Calculated properties

| formula | case | functional | remark | In 1s BE shift (initial state only) vs. mean In BE of the defect-free film [eV] | defect-induced initial-state shift in the In 1s binding energy of the same atom [eV] |
|---|---|---|---|---|---|
| amorphous In-Ga oxide (In:Ga = 2:1) | In atom (bonded to 5 O and 1 H; to 6 O without the defect; 2.17 Å from the defect) at an O vacancy holding two H (charge +2; as one H on metal and a hydroxyl; the missing O was bonded to 2 In and 1 Ga; nearest metals Ga at 1.9 Å, In at 2.2 Å, In at 2.2 Å, In at 3.4 Å and In at 3.7 Å) | r2SCAN meta-GGA | not checked against measurements; a learned potential made the glass; without the cell's charged background, about 0.2 eV higher per unit of positive charge; with the core hole its sign may differ | 0.09 | 0.46 |
| amorphous In-Zn-O with In:Zn = 5:1 | In atom (bonded to 5 O; 3.78 Å from the defect) at an O vacancy holding one H (charge -1; as H on metal; the missing O was bonded to 4 In; nearest metals In at 1.7 Å, In at 2.4 Å, In at 2.4 Å, In at 2.8 Å and Zn at 3.4 Å) | r2SCAN meta-GGA | not checked against measurements; a learned potential made the glass; metals trap two of the electrons, and in HSE06 such forms are almost never as stable as charge +1; without the cell's charged background, about 0.2 eV higher per unit of positive charge; with the core hole its sign may differ | 0.12 | -0.03 |
| amorphous mixed oxide of indium, gallium and zinc in the atomic proportions 2:3:1 | In atom (neighbours O at 2.10, 2.13, 2.13 and 2.16 Å; H at 1.89 Å; nearest metal In at 3.25 Å; 1.89 Å from the defect) at an O vacancy holding one H (charge -1; as H on metal; the missing O was bonded to 3 In; nearest metals In at 1.8 Å, In at 2.3 Å, In at 2.5 Å, Zn at 2.9 Å and Ga at 3.0 Å) | r2SCAN meta-GGA | not checked against measurements; a learned potential made the glass; metals trap two of the electrons, and in HSE06 such forms are almost never as stable as charge +1; without the cell's charged background, about 0.2 eV higher per unit of positive charge; with the core hole its sign may differ | 0.45 | 0.74 |
| amorphous mixed oxide of indium, gallium and zinc in the atomic proportions 1:4:1 | In atom (bonded to 5 O and 1 H; to 6 O without the defect; 1.87 Å from the defect) at interstitial H (charge -1; as H on metal; nearest metals Ga at 1.8 Å, In at 1.9 Å, Ga at 2.2 Å, Ga at 3.2 Å and Ga at 3.3 Å) | r2SCAN meta-GGA | not checked against measurements; a learned potential made the glass; usually not the lowest form at this charge; includes a lasting rearrangement of the glass; without the cell's charged background, about 0.2 eV higher per unit of positive charge; with the core hole its sign may differ | -0.09 | 0.11 |
| amorphous mixed oxide of indium, gallium and zinc in the atomic proportions 4:1:1 | In atom (bonded to 6 O; 2.67 Å from the defect) at interstitial H (charge -1; as a hydroxyl; nearest metals In at 2.5 Å, In at 2.7 Å, In at 2.8 Å, In at 3.2 Å and In at 3.3 Å) | r2SCAN meta-GGA | not checked against measurements; a learned potential made the glass; metals trap two of the electrons, and in HSE06 such forms are almost never as stable as charge +1; includes a lasting rearrangement of the glass; without the cell's charged background, about 0.2 eV higher per unit of positive charge; with the core hole its sign may differ | -0.26 | -0.12 |
| amorphous In-Ga-O with In:Ga = 1:1 | In atom (neighbours O at 2.09, 2.14, 2.19, 2.26, 2.34 and 2.52 Å; nearest metal In at 3.13 Å; 2.22 Å from the defect) at an O vacancy (charge +2; the missing O was bonded to 4 In; nearest metals In at 2.1 Å, In at 2.2 Å, In at 2.2 Å, In at 2.2 Å and Ga at 3.4 Å) | r2SCAN meta-GGA | not checked against measurements; a learned potential made the glass; without the cell's charged background, about 0.2 eV higher per unit of positive charge; with the core hole its sign may differ | 0.53 | 0.42 |
| amorphous In-Ga-O with In:Ga = 3:1 | In atom (bonded to 6 O; 3.85 Å from the defect) at an O vacancy holding one H (charge -1; as H on metal; the missing O was bonded to 3 In and 1 Ga; nearest metals In at 1.9 Å, In at 2.0 Å, Ga at 2.1 Å, In at 2.7 Å and Ga at 3.7 Å) | r2SCAN meta-GGA | not checked against measurements; a learned potential made the glass; it may ionize in a larger cell; metals trap two of the electrons, and in HSE06 such forms are almost never as stable as charge +1; without the cell's charged background, about 0.2 eV higher per unit of positive charge; with the core hole its sign may differ | -0.39 | -0.18 |
| amorphous In-Ga-O with In:Ga = 1:5 | In atom (bonded to 5 O; 3.70 Å from the defect) at an O vacancy holding one H (charge +1; as H on metal; the missing O was bonded to 1 In and 2 Ga; nearest metals Ga at 1.7 Å, In at 2.1 Å, Ga at 2.3 Å, Ga at 3.2 Å and Ga at 3.4 Å) | r2SCAN meta-GGA | not checked against measurements; a learned potential made the glass; without the cell's charged background, about 0.2 eV higher per unit of positive charge; with the core hole its sign may differ | 0.62 | 0.06 |